At the LDA level, the (100) surface of Y2InSn2 in P4/mbm (15.4 Å film) (remark: doubtful) shows a D(E) averaged from about 0.2 eV below to about 0.2 eV above EF of 0.522 states/eV per atom.
At the r²SCAN level, a N1 Ti1 Zr2(112̄0) slab in P6₃/mmc (7.9 Å film) shows a D(E) averaged from about 0.2 eV below to about 0.2 eV above EF of 0.880 states/eV per atom.
According to HSE, O2 S3 Sb2 Sr2 in C2/m has an E_form of -1.6 eV atom⁻¹.
According to AM05, TaWGe in P-62m (remark: doubtful: it includes the strain energy of another functional's geometry) has an E_form of -0.2 eV atom⁻¹.
According to HSE, the (100) surface of WCoPt2 in I4/mmm (7.5 Å film) has a magnetic moment of 0.4 μB per atom.
According to GGA-PBEsol, S_P in Fe1 P1 Pd1 in P4/nmm (1 in 8) has a D(E) averaged from about 0.4 eV below to about 0.4 eV above EF of 0.945 states/eV per atom.
According to HSE, Ag_Cu in CuAu-type CuInS₂ (12.5% Ag) has a lattice parameter a of 3.964 Å, a lattice parameter c of 5.571 Å, an average distance from the dopant site to its 4 nearest neighbors of 2.536 Å and a ΔV/V (per-atom volumes) of 1.682 %.
According to vdW-DF3-opt1, As_N in F3 Ga1 H3 N1 in C2 (1 in 6) has a theoretical largest gap near EF of 4.003 eV and a theoretical occupied-unoccupied gap of 4.003 eV.
According to GGA-PBEsol, an Au1 Ga3 Ge2 La3(101̄0) slab in P6̄2m (12.6 Å film) has a D(E) averaged from about 0.2 eV below to about 0.2 eV above EF of 0.464 states/eV per atom.
At the BEEF-vdW level, MgCo2O3 in Immm (remark: not the ground state; doubtful: it includes the strain energy of another functional's geometry) shows an E_form of -1.3 eV atom⁻¹.
At the rVV10 level, Nb_Ta in S8 Ta2 V1 W1 in P6̄m2 (1 in 6) shows a substitution energy of 0.0 eV.
According to HSE, an Au1 Pd2 Zn1(110) slab in Fm3̄m (8.8 Å film) has a theoretical bandgap of 0.0 eV.
According to GGA-PBEsol, Cl_S in Ag3 S1 Se3 V1 in R3m (1 in 4) has a total spin moment ms of the cell of 0.999 μB and a highest spin magnetic moment among all atomic sites of 1.033 μB.
According to GGA-PBEsol, Mg substituting for Li in Li2CaZrAs4 in P4mm (25% Mg) has a D(E) averaged from about 0.4 eV below to about 0.4 eV above EF of 0.257 states/eV per atom.
According to HSE, neutral v_Cu (4-fold site) in covellite CuS in P6₃/mmc (36-atom cell) has a D(E) averaged from about 0.4 eV below to about 0.4 eV above EF of 0.267 states/eV per atom.
According to GGA-PBEsol, the (100) surface of LaSnSe in I4/mmm (8.4 Å film) has a vacuum work function of 4.3 eV.